HSE06 predicts that the Zr2RhAu6 (001) surface (C2/m) (18.7-Å-thick slab) (remark: doubtful: it includes the strain energy of another functional's geometry) has a specific surface energy of 1.6 J m⁻².

PET-MAD-S 1.6 (machine-learned potential) predicts that W_Sc in ScTa2Al4 (I4/mmm) (1 of 4 replaced) has a substitution energy of 2.8 eV.